First-principles data

PBE+D3(BJ) predicts that TaMo$_3$Se$_8$ (space group Imm2) ((010) biaxial strain, ε = -0.5%) has an energy relative to the unstrained cell of 0.753 meV/atom and a mean in-plane stress, positive in tension of -1.086 GPa.
SevenNet-0 (machine-learned potential) gives Pb$_2$TiSnO$_6$ (space group I4/m) ((110) biaxial strain, ε = -0.5%) an energy relative to the unstrained cell of 0.607 meV/atom and a mean in-plane stress, positive in tension of -1.475 GPa.
DFT-PBEsol predicts that InCuGa2O4 (space group P-6m2) (+1.6% biaxial strain in the (10-10) plane) has an energy relative to the unstrained cell of 6.155 meV/atom and a mean in-plane stress, positive in tension of 5.309 GPa.
revPBE gives NaLiCr$_2$F$_8$ (space group Immm) ((100) biaxial strain, ε = +1.6%) (remark: doubtful: it includes the strain energy of another functional's geometry) an energy relative to the unstrained cell of -3.831 meV/atom.